Simulation summary

DFT (PBEsol) run on Hg2Mg2SSeTe2 (space group Amm2, orthorhombic), on the lattice of Cd2Mg2STe2Se (remark: without LO-TO splitting) finished: ω_max(Γ) = 321 cm^-1
DFT (PBEsol) run on CCsFO3Sn (space group P-6m2, hexagonal) (remark: without LO-TO splitting) finished: ω_max(Γ) = 1412 cm^-1
hybrid DFT (HSE06) run on MoPdZr2 (space group P4/mmm, tetragonal), on the lattice of Ta2MoPd (remark: without LO-TO splitting) finished: ω_max(Γ) = 274 cm^-1
DFT (r2SCAN) run on AgAuPt2 (space group P2/m, monoclinic), +1% biaxial strain in the (001) plane (remark: without LO-TO splitting) finished: ω_max(Γ) = 188 cm^-1
SevenNet-0 (machine-learned potential) run on HfMoGe (space group Pnma), +1% biaxial strain in the (010) plane (remark: without LO-TO splitting) finished: ω_max(Γ) = 236 cm^-1
DFT (PBEsol) run on zinc blende BeO, at 4 GPa (remark: without LO-TO splitting) finished: ω_max(Γ) = 745 cm^-1 [lab value: BeO (bromellite, P63mc) at ambient pressure: highest zone-centre phonon = 1097 cm⁻¹ (Raman)]
hybrid DFT (HSE06) run on Ni3Sn (space group P63/mmc, hexagonal), +1.2% uniaxial strain along [1-100] (remark: without LO-TO splitting) finished: ω_max(Γ) = 264 cm^-1
hybrid DFT (HSE06) run on Cd3STe3Zn (space group Pmm2, orthorhombic), +1% uniaxial strain along [001] (remark: without LO-TO splitting) finished: ω_max(Γ) = 253 cm^-1